tetragonal HfTiS4 (P-4m2, tetragonal)
functional: revPBE
directional harmonic mean hole mass ⟨1/mh*⟩⁻¹: 0.296 m_0